First-principles data

According to HISS, O vacancy decorated with 2 F atoms near the amorphous SiO2/amorphous InGaZnO4 interface (0.3 Å into the amorphous SiO2 from interface 1) (remark: one site in one model; a nearby site is lower; a lower state of another sort isn't counted; its depth differs with its charge; not checked against measurements) has a binding energy (positive if bound) relative to 2 free F atoms (Fermi level at mid-gap of amorphous InGaZnO4) of 6.95 eV. At the HSE level, a V_O–2F complex near the a-Al2O3/β-Ga2O3(-201) interface (1.1 Å into the β-Ga2O3 from interface 1) (remark: one site in one model; includes a wider rearrangement of the stack; not checked against measurements) shows a binding energy (positive if bound) relative to 2 free F atoms (charge +2 before and after) of 6.65 eV, a binding energy (positive if bound) relative to 2 free F atoms (Fermi level at the VBM of β-Ga2O3) of 6.65 eV and a binding energy (positive if bound) relative to 2 free F atoms (Fermi level at mid-gap of β-Ga2O3) of 6.65 eV.